Si dangling bond (backed by two O and one Si) with added CH3 near the interface of SiO2 on Si(001) (model 2), 0.9 angstroms inside the SiO₂ (amorphous) from interface 1
functional: r2SCAN
remark: one site in one model; the defect moves or rebonds away from this site; the site was built around H, so may be tight; a lower structure may be missing; its depth differs with its charge; not checked against measurements
passivation reaction energy (negative if exothermic) exchanging atoms with graphite and H2 molecules (Fermi level at mid-gap of Si): -1.18 eV
passivation energy with CH₄, releasing 1/2 H₂ (negative if exothermic, Fermi level at Si midgap): 0.06 eV